DFT results

Ta(NMe2)5 adsorbed on bare β-Si3N4(0001), non-dissociative adsorption, θ = 0.67 nm⁻²
functional: HSE06-D3//r²SCAN+rVV10
remark: not checked against measurements; the surface is metastable, as it has a lower form; at best metastable, as a reacted form is lower in r2SCAN+rVV10
E_slab+ads − E_slab − E_ads,free: -4.43 eV

AlMe2(OiPr) adsorbed on bare Cu2O(111), non-dissociative adsorption, θ = 0.81 nm⁻²
functional: HSE06-D3//r²SCAN+rVV10
remark: not checked against measurements; counts from the monomer, though the vapour can be largely dimers; at best metastable, as a reacted form is lower in r2SCAN+rVV10
E_slab+ads − E_slab − E_ads,free: -3.38 eV

MoO₂Cl adsorbed on silicon-terminated Mo₃Si(110) after deposition of 17.7 at./nm² of silicon, slab area 1.35 × 10⁻¹⁴ cm² per cell
functional: RPBE//rev-vdW-DF2
remark: the same calculation in rev-vdW-DF2 missed its lab check on clean surfaces; the search may have missed a lower arrangement of the layer
chemisorption or physisorption energy (negative if bound): -2.28 eV

Co(Me-amd)2 adsorbed on Si-terminated CoSi2(111) precovered with 8.1 Cl per nm², 1.49 nm² cell, Me-amd: N,N'-dimethylacetamidinate
functional: rev-vdW-DF2
remark: this method missed its lab check on clean surfaces; the surface itself rearranges; includes a transfer of charge that depends on the cell, and is probably overstated
chemisorption or physisorption energy (negative if bound): -1.76 eV